Computed values

## cesium hexachlorobismuthate(III) (Fm-3m)
r2SCAN results
formation energy: -1.82 eV/atom

## AlYN2 (P-6m2)
r2SCAN results
formation energy: -1.23 eV/atom